Ag8Cu8Hg8Ge7VS32 [I-4]; DFT (r2SCAN); elastic shear modulus 21 GPa; tensile modulus 57 GPa